Simulation summary

At the r2SCAN+SOC level, iron borate (space group P21/c) shows a magnetic anisotropy constant of 0.12 MJ/m³ and a magnetic anisotropy energy of 0.042 meV per magnetic atom.
According to r2SCAN+rVV10, the 197Au Mössbauer spectrum of Pb2AuBr6 (space group P21/c) has a quadrupole splitting (Au) of -0.50 mm/s, a field gradient Vzz (Au) of -4.41 ×10²¹ V/m² and a field gradient's asymmetry (Au) of 0.64.
According to r2SCAN meta-GGA, NiIrCu2 (space group C2/m) has a quadrupole coupling size (Ir) of 127 MHz and a highest NQR line (Ir) of 68.6 MHz.
According to HSE06+SOC, holes in Nb2NiSe2S4 (space group C2/m) has a Seebeck coefficient at 600 K (doping 1e+18 per cm³) of -6 μV/K, a Seebeck coefficient at 600 K (doping 1e+19 per cm³) of -6 μV/K, a Seebeck coefficient at 600 K (doping 1e+20 per cm³) of -6 μV/K and a Seebeck coefficient at 600 K (doping 1e+21 per cm³) of 2 μV/K.